MgGa2Se2S2 [R-3m], Mg on Ga's site, in the growth that favours it most | r2SCAN+rVV10 with HSE06 band edges | formation energy with Fermi level at valence band top (charge +1) 0.60 eV | formation energy with Fermi level at valence band top (charge 0) 1.13 eV | formation energy with Fermi level at valence band top (charge -1) 1.76 eV